Calculated properties

formula & space group & case & theory & remark & result & experimental value \\
\hline
Cs2Pd2PtSe4 & Fmmm & - & LDA & doubtful & m_h* (harmonic average over directions) 1.613 m_0 & - \\
SnGa4Se7 & Pc & neutral Se vacancy (site 6 of 7), 24-atom cell & PBEsol & - & average nearest-neighbor outward relaxation at the defect site -0.398 Å; maximum host-atom displacement Δr_max 0.499 Å & - \\
PtS₂ & P3̄m1, no. 164 & two-dimensional (2D) nanosheet, 5-layer slab & rev-vdW-DF2 & - & m_h* (harmonic average over directions) 1.723 m_0 & - \\
AlSb & P3m1, no. 156 & neutral missing aluminum atom (V(Al)), biaxially strained by -0.75% in the (0001) plane, supercell of 36 atoms, aluminum-rich & r²SCAN & doubtful: it includes the strain energy of another functional's geometry & defect formation enthalpy ΔH_f 2.83 eV & - \\
MnZnS₂(112̄0) & P3m1, no. 156 & 5.8 Å thick & LDA & not the ground state & electron affinity (EA) 4.40 eV & - \\
Hf₃Si₃N₈ & R3, no. 146 & - & PBEsol & - & mean atomic volume 11.5 A^3/atom & - \\
Si(001) & - & H-passivated thin film, t = 10.9 Å & HSE06@PBE & - & computed E_gap 1.84 eV & bulk Si (diamond, Fd-3m): band gap 1.11 eV (298 K) \\
MgW & Cmmm & (100) surface, 6.7 Å film & PBE & - & surface energy per unit area 1.82 J/m^2 & - \\
cristobalite-type BAsO4 & I-4 & (100) surface, 6.9 Å film & PBE & - & ionisation energy 7.02 eV & - \\
IrPd2NiGe2 & P-4m2 & - & PBEsol & - & unit-cell edge length a 3.673 Å; cell parameter along the c axis 6.356 Å; density 11.80 g/cm^3; average nearest-neighbor distance 2.423 Å; shortest nearest-neighbor distance 2.420 Å & - \\
NbGe₃ & Pm3̄n, no. 223 & neutral antisite germanium on the niobium sublattice (Ge(Nb)), 32-site supercell & r²SCAN & - & average nearest-neighbor outward relaxation at the defect site 0.117 Å; maximum host-atom displacement Δr_max 0.118 Å & - \\
BaPtSi₃(100) & I4mm, no. 107 & 8.8 Å thick & PBE & doubtful: it includes the strain energy of another functional's geometry & surface energy per unit area 0.75 J/m^2 & - \\
ordered LiAl₀.₅In₀.₅Se₂ & I4̄, no. 82 & - & RPBE & - & m_h* (harmonic average over directions) 0.596 m_0; mixing energy relative to LiInSe₂ and LiAlSe₂ in the I4̄2d structure -0.253 meV per atom & - \\
Sc5InN6 & C2/m & neutral N vacancy (next to 2 In and 4 Sc), 36-atom cell & PBEsol & - & average nearest-neighbor outward relaxation at the defect site 0.045 Å; maximum host-atom displacement Δr_max 0.130 Å & - \\
Si3GeO8 & P3 & - & AM05 & - & computed E_gap 4.40 eV & - \\
Mg₃CuCl₈ & P2/m, no. 10 & two-dimensional (2D) nanosheet, thickness 1 layer & PBE+D3(BJ) & - & formation energy from the elements -1.57 eV/atom & - \\
Ni₃In₂Sb₂(010) & Cm, no. 8 & 4.1 Å thick & PBE & - & work function 4.24 eV & - \\
Ca₃Zn₆As₃Bi₂P & P31m, no. 157 & - & optB88-vdW & doubtful: it includes the strain energy of another functional's geometry & formation energy from the elements -0.52 eV/atom & - \\
ordered AlTa₀.₇₅Nb₀.₂₅O₄ & Immm, no. 71 & - & r²SCAN & - & m_h* (harmonic average over directions) 1.633 m_0; mixing energy relative to AlNbO₄ and AlTaO₄ in the Cmmm structure 0.047 meV per atom & - \\
ordered Ge₀.₅Si₀.₅O₂ & C222₁, no. 20 & - & vdW-DF-cx & doubtful: it includes the strain energy of another functional's geometry & formation energy from the elements -2.06 eV/atom & - \\
w-BN(112̄0) & P6₃mc, no. 186 & 11.5 Å thick & PBE & - & average nearest-neighbor distance 1.522 Å; distance between the top and bottom atomic planes of the slab 10.13 Å; shortest nearest-neighbor distance 1.417 Å & - \\
GaAl2PAs2 & Imm2 & (010) surface, 6.0 Å film & PBE+SOC & - & ionisation energy 5.35 eV & - \\
ordered Na₀.₅Li₀.₅ScTe₂ & P4/mmm, no. 123 & neutral missing tellurium atom (V(Te)) (next to 2 Li and 4 Sc), 32-site supercell & PBE & - & DOS within ~0.4 eV of E_F 0.218 states/eV per atom & - \\
WMo₂SnTe₈ & Pm, no. 6 & phosphorus incorporated on the tellurium sublattice (P(Te)) (site 8 of 8), 1/16 substitution & r2SCAN+D3(BJ) & - & substitution energy E_sub 0.38 eV & - \\